Compound	Space group	Case	Functional	Remark	Result
H2InAsO5	P-1	Sn substituting for As, 1 in 4	DD-r2SCANH	-	calculated width of the largest electronic gap close to E_F 5.146 eV; calculated E_LUMO − E_HOMO 5.146 eV; total magnetic moment per cell 1 μ_B; highest spin magnetic moment among all atomic sites 0.742 μ_B
ScPdGa4	P21/m, monoclinic	gallium-site lead (10-fold site), 1 in 16	r²SCAN	-	near-Fermi-level density of states (DOS, window half-width ≈ 0.4 eV) 0.301 states/eV per atom
Sc3Ga	Pm-3m, cubic	neutral carbon interstitial, 32-atom cell	GGA-PBEsol	-	near-Fermi-level density of states (DOS, window half-width ≈ 0.4 eV) 1.164 states/eV per atom
VSn2S2Se4	Cm, monoclinic	-	r2SCAN+D3(BJ)	doubtful: it includes the strain energy of another functional's geometry	E_form -0.5 eV/atom